First-principles data

Formula; Space group; Case; Theory; Remark; Ionization potential (IP) [eV]
wurtzite MgSe; P63mc; (11-20) surface, 6.3 Å film; revTPSS; -; 6.08
Be3ZnSTeSe2; Cm; (010) surface, 11.4 Å film; LDA; -; 6.04
Ga3Se2S; No. 8; 2D sheet, 1 layer; LDA; doubtful; 6.12
Na3Li3Cl4I2; P2/m; (110) surface, 3.5 Å film; PBE; -; 6.12
Mg2H2O3; No. 164; 2D sheet, 1 layer; r²SCAN+D3(BJ); -; 3.99
disilicon dinitride oxide; No. 36; (110) facet, 4.7 Å film; PBE; -; 6.76
Hf3ZrSe8; C2/m; sheet, 2 layers; LDA; -; 5.74
In2GaP3; Imm2; (010) surface, 18.2 Å film; LDA; -; 5.20
rock-salt sodium hydride; -; (110) facet, 3.4 Å film; revPBE; -; 4.19
In3Te2S; -; 2D sheet; PBEsol; doubtful; 5.46
PbCdSeTe; R3m; (11-20) surface, 6.4 Å film; PBEsol; -; 4.86
CaZn2Sb2; No. 164; (10-11) facet, 13.8 Å film; PBE; -; 3.95